Within DFT-PBEsol, neutral interstitial Ru in TaRu3B [#221] (simulation box of 40 atoms) is found to have a density of states within about 0.4 eV of the Fermi level of 0.420 states/eV per atom.

Pb2Ti4O9Cl2 [#12] was studied in DFT-PBEsol, where its formation energy equals -2.47 eV per atom.

Within DFT-r2SCAN, Ba4Pd2TeS [Imma] is found to have a mean electron effective mass of 0.63 electron masses.

Within DFT-HSE06, the (0 1 0) surface of BaPbHgO2Br2 [#8] (4.1 Å thick layer) is found to have a mean distance to the nearest neighbour of 2.386 Å, a distance between the film's outermost nuclei of 2.985 Å and a shortest distance between two atoms of 1.970 Å.